Within HSE06-D3(BJ)//r2SCAN+rVV10, the reaction O-H* + BCl3 + NH3 → O-BCl2* + NH3·HCl (first ligand exchange) on α-cristobalite SiO2(101) with 4.9 single silanols per nm² (1.63 nm² cell) is found to have a calculated gap of the thin slab with its surface states (before the step) of 7.75 eV, a highest occupied level of the slab (before the step, relative to vacuum) of -9.19 eV and a lowest unoccupied level of the slab (before the step, relative to vacuum) of -1.44 eV.